Crystal & System & Theory & Remark & Result \\
\hline
gaseous Hf(CH3N(CH3)NH)Cl3 & - & ωB97X-D3(BJ) & - & μ 5.91 D \\
amorphous indium gallium zinc oxide with an atomic ratio of In:Ga:Zn = 1:4:1 & Ga atom (bonded to 5 O; 3.61 Å from the defect) at interstitial H (charge -1; as a hydroxyl; nearest metals Ga at 2.5 Å, Ga at 2.6 Å, In at 2.8 Å, Ga at 2.8 Å and Ga at 3.6 Å) & r²SCAN & not checked against measurements; a learned potential made the glass; metals trap two of the electrons, and in HSE06 such forms are almost never as stable as charge +1; without the cell's charged background, about 0.2 eV higher per unit of positive charge; with the core hole its sign may differ & initial-state ΔBE(Ga 1s) vs. the Ga mean in the defect-free film -0.42 eV; Ga 1s binding energy shift in the initial-state approximation, relative to the same atom without the defect 0.10 eV \\